Simulation summary

When 4H-SiC (space group P63mc) is calculated with GFN1-xTB (tight binding), the calculated energy gap is 2.42 eV. Experimentally, SiC (P63mc) has a band gap of 3.26 eV (4H, 300 K).
When CsCl-type CoSi (space group Pm$\bar{3}$m) (spins ferromagnetic) is calculated with RPA@PBEsol (remark: doubtful: it includes the strain energy of another functional's geometry), the formation energy per atom is -0.23 eV/atom. When CoSi (P213) is measured, the formation enthalpy is -95.9 kJ/mol (298 K).